{"formula": "film of NbIr(101) (P4/mmm) on NaBiO3(0001) (R-3)", "xc": "r²SCAN+rVV10 with HSE06 band edges", "remark": "this method failed a lab check: a barrier's change between two metals on one substrate", "Schottky barrier Φ_n [eV]": -0.55, "Schottky barrier Φ_p [eV]": 3.18}
{"formula": "single-layer arsenene in contact with Mo(111)", "xc": "r²SCAN+rVV10 with HSE06 band edges", "remark": "the sheet didn't stay whole; this method failed a lab check: a barrier's change between two contacts, against spectra", "Schottky barrier Φ_n [eV]": 1.136, "Schottky barrier Φ_p [eV]": 0.969}
{"formula": "Ir2Si/Si(111) interface, with B segregation", "xc": "r²SCAN with HSE06 band edges", "remark": "this method failed its lab check", "Schottky barrier Φ_n [eV]": 0.85, "Schottky barrier Φ_p [eV]": 0.27}
{"formula": "Sc/BeTe(110) interface", "xc": "r²SCAN with HSE06 band edges", "remark": "this method failed a lab check: a barrier's change between two contacts on one III–V crystal; this method failed a lab check: a barrier's change between two nitrides or other such compounds on Si or Ge", "Schottky barrier Φ_n [eV]": 1.17, "Schottky barrier Φ_p [eV]": 1.24}
{"formula": "R3m NiS(11-20) on P4/nmm SnO(001)", "xc": "r²SCAN+rVV10 with HSE06 band edges", "remark": "this method failed a lab check: a barrier's change between two metals on one substrate", "Schottky barrier Φ_n [eV]": 0.05, "Schottky barrier Φ_p [eV]": 0.20}
{"formula": "Au(111) on a Ca-terminated orthorhombic perovskite-structured CaSnO3(010) substrate", "xc": "r²SCAN+rVV10 with HSE06 band edges", "Schottky barrier Φ_n [eV]": 1.78}
{"formula": "single-layer phosphorene in contact with Ru(10-10)", "xc": "r²SCAN+rVV10 with HSE06 band edges", "remark": "the sheet didn't stay whole; this method failed a lab check: a barrier's change between two contacts, against spectra", "Schottky barrier Φ_n [eV]": 0.548, "Schottky barrier Φ_p [eV]": 0.969}
{"formula": "Ti5Si3/Si(110) interface, with Be segregation", "xc": "r²SCAN with HSE06 band edges", "remark": "this method failed its lab check", "Schottky barrier Φ_n [eV]": 0.73, "Schottky barrier Φ_p [eV]": 0.39}
{"formula": "film of NbIr(101) (P4/mmm) on AgInSe2(101) (I-42d)", "xc": "r²SCAN+rVV10 with HSE06 band edges", "remark": "this method failed a lab check: a barrier's change between two metals on one substrate", "Schottky barrier Φ_n [eV]": 0.00, "Schottky barrier Φ_p [eV]": 0.88}
{"formula": "Os(0001) on an orthorhombic perovskite-structured CaTiO3(001) substrate", "xc": "r²SCAN+rVV10 with HSE06 band edges", "Schottky barrier Φ_n [eV]": 0.34}
{"formula": "YIn3/4H-SiC(0001) interface", "xc": "r²SCAN with HSE06 band edges", "remark": "this method failed its lab check", "Schottky barrier Φ_n [eV]": 1.24, "Schottky barrier Φ_p [eV]": 1.90}
{"formula": "film of SrGa4(101) (I4/mmm) on Ge2Sb2Te5(0001) (P-3m1)", "xc": "r²SCAN+rVV10 with HSE06 band edges", "remark": "this method failed a lab check: a barrier's change between two metals on one substrate", "Schottky barrier Φ_n [eV]": 0.12, "Schottky barrier Φ_p [eV]": 0.22}
{"formula": "single-layer WSSe (Se side down) in contact with Ru(0001)", "xc": "r²SCAN+rVV10 with HSE06 band edges", "remark": "this method failed a lab check: a barrier's change between two contacts, against spectra", "Schottky barrier Φ_n [eV]": 0.986, "Schottky barrier Φ_p [eV]": 0.944}
{"formula": "monolayer PtTe2 on Ni(111)", "xc": "r²SCAN+rVV10 with HSE06 band edges", "remark": "this method failed a lab check: a barrier's change between two contacts, against spectra", "Schottky barrier Φ_n [eV]": 0.977, "Schottky barrier Φ_p [eV]": -0.326}
{"formula": "Mo(110) on an antifluorite-structured Na2O(111) substrate", "xc": "r²SCAN+rVV10 with HSE06 band edges", "Schottky barrier Φ_n [eV]": 2.43}
{"formula": "ScRh/CdS(0001) interface", "xc": "r²SCAN with HSE06 band edges", "remark": "this method failed its lab check", "Schottky barrier Φ_n [eV]": -0.12, "Schottky barrier Φ_p [eV]": 2.29}
{"formula": "Ga0.5Si0.5O1.27N0.32 on 4H-SiC", "xc": "r²SCAN with hybrid band edges", "remark": "a learned potential made the glass; this method failed a lab check: barrier for electrons", "ΔE_c (Ga0.5Si0.5O1.27N0.32 relative to 4H-SiC) [eV]": 0.319}
{"formula": "VB/GaN(0001) interface", "xc": "r²SCAN with HSE06 band edges", "remark": "this method failed its lab check", "Schottky barrier Φ_n [eV]": 0.39, "Schottky barrier Φ_p [eV]": 2.77}
{"formula": "film of Zr3Te(100) (I-4) on TiCoSb(100) (F-43m)", "xc": "r²SCAN+rVV10 with HSE06 band edges", "remark": "this method failed a lab check: a barrier's change between two metals on one substrate", "Schottky barrier Φ_n [eV]": 0.35, "Schottky barrier Φ_p [eV]": 1.05}
{"formula": "Ru(0001) on an orthorhombic perovskite-structured CaZrO3(001) substrate", "xc": "r²SCAN+rVV10 with HSE06 band edges", "Schottky barrier Φ_n [eV]": 1.90}
{"formula": "Os on CdS(10-10)", "lab value": "Os on CdS: Schottky barrier for electrons = 0.53 eV (300 K, n-type, highest reported value)", "xc": "r²SCAN with HSE06 band edges", "remark": "this method failed a lab check: a barrier's change between two contacts on one III–V crystal; this method failed a lab check: a barrier's change between two nitrides or other such compounds on Si or Ge", "Schottky barrier Φ_n [eV]": 0.00, "Schottky barrier Φ_p [eV]": 2.16}
{"formula": "P6/mmm TaB2(10-11) on P63/mmc Li3P(10-10)", "xc": "r²SCAN+rVV10 with HSE06 band edges", "remark": "this method failed a lab check: a barrier's change between two metals on one substrate", "Schottky barrier Φ_n [eV]": 0.44, "Schottky barrier Φ_p [eV]": 0.84}
{"formula": "film of Ni2B(101) (I4/mcm) on InGaP2(001) (P-4m2) [zincblende (100)]", "xc": "r²SCAN+rVV10 with HSE06 band edges", "remark": "this method failed a lab check: a barrier's change between two metals on one substrate", "Schottky barrier Φ_n [eV]": 1.11, "Schottky barrier Φ_p [eV]": 0.67}
{"formula": "Pd(111) on an orthorhombic perovskite-structured LaGaO3(120) substrate", "xc": "r²SCAN+rVV10 with HSE06 band edges", "Schottky barrier Φ_n [eV]": 2.98}